First-principles data

r²SCAN with HSE06 band edges run on 8H-ZnS [P6_3mc, hexagonal], vacancy on the S sublattice, Wyck. 2b, frac. coords. 1/3 2/3 0.47 (remark: further charges may be stable) finished: photoluminescence linewidth at 300 K for recombination of a valence-band hole with the defect in charge state +1 = 0.58 eV
r²SCAN with HSE06 band edges run on wurtzite-stannite Cu2CdGeS4, In dopant on a Cd site finished: unpaired-electron count n_unp at a net charge of +1 = 0.00, unpaired-electron count n_unp at a net charge of 0 = 1
DD-RSH-CAM run on B2CS [I-42d, tetragonal], C antisite on the B site finished: (-1/+1) level relative to the valence band maximum = 1.75 eV, (-1/+1) level's depth below the conduction band minimum = 0.56 eV
r²SCAN with HSE06 band edges run on MgP2O6 [C2/c], interstitial O finished: (0/+1) level relative to the valence band maximum = 1.49 eV, (0/+1) level's depth below the conduction band minimum = 6.25 eV, (-2/0) level relative to the valence band maximum = 3.14 eV, (-2/0) level's depth below the conduction band minimum = 4.60 eV